Computed values

Calculations on the band of the bend of OH bonded to Ga (2 modes per cell) at the reacting site before the step Ga-O-H* + HfCl4 → Ga-O-HfCl3* + HCl (earlier: GaMe3 binds at O-H and loses Me as CH4, then H2O replaces the grafted group's Me with OH, releasing CH4 (twice)) on (101)-oriented alpha-cristobalite SiO2 with 4.9 Q3 Si-OH surface sites per nm² (1.6 nm² cell) with rev-vdW-DF2 (remark: not checked against measurements) yield a surface-normal component of the infrared intensity per cell of 15 km/mol.